Simulation summary

Within r2SCAN+rVV10 with HSE06 band edges, Br on S's site in stibnite Sb2S3 (Pnma) (on the 4c site with 3 Sb neighbours at a mean 2.75 Å, in the growth that favours it most, with chemical potentials relative to the elements of -1.08 eV for Br and -0.53 eV for S) (remark: not checked against measurements) is found to have a ΔEf(q = +1) with the Fermi energy at the VBM of -0.70 eV, a ΔEf(q = -1) with the Fermi energy at the VBM of 2.18 eV and a formation energy with the Fermi level at midgap of 0.22 eV.
Br_O in ferroelectric LiO3Ta (R3c) (dopant-favourable growth limit, (Δμ_Br, Δμ_O) = (-1.73, -4.2) eV with respect to the elements) was studied in r2SCAN with HSE06 band edges (remark: an unsure finite-size correction; not checked against measurements), where its ΔEf(q = +5) with the Fermi energy at the VBM equals -6.32 eV.
Within HSE06 hybrid DFT, In_Ti in cubic O3SrTi (Pm-3m) (using elemental reference phases for the atomic chemical potentials) (remark: a hybrid suits this metal reservoir poorly; not checked against measurements) is found to have a ΔEf(q = +1) with the Fermi energy at the VBM of 7.03 eV.
Within r2SCAN with HSE06 band edges, Ni_Ga in luzonite Ga0.75Al0.25As (ordered alloy, at the chemical-potential limit that minimizes the defect formation energy, μ_Ni = -0.36 eV and μ_Ga = -0.67 eV referenced to the elements) (remark: not converged with the cell's size; not checked against measurements) is found to have a ΔEf(q = +1) with the Fermi energy at the VBM of 1.78 eV.
Cl_P in ordered In0.25Al0.75P (P-43m) (ordered alloy, at the chemical-potential limit that minimizes the defect formation energy, μ_Cl = -2.17 eV and μ_P = -0.76 eV referenced to the elements) was studied in r2SCAN with HSE06 band edges (remark: not checked against measurements), where its ΔEf(q = +2) with the Fermi energy at the VBM equals -0.30 eV, its ΔEf(q = 0) with the Fermi energy at the VBM equals 3.05 eV and its formation energy with the Fermi level at midgap equals 2.10 eV.